Simulation summary

| Compound | Space group | Theory | Average of the 2 shortest interatomic distances from the Na site [Å] |
|---|---|---|---|
| NaCrWS4 | P2/m | GGA-PBE | 2.850 |